| Crystal | System | Functional | Remark | Energy of mixing from WSe2 and WS2 as such sheets [meV/atom] |
|---|---|---|---|---|
| W3Se4S2 | free-standing 2D crystal | GFN1-xTB (tight binding) | doubtful: the cell and its end members may not have kept one structure | -7.742 |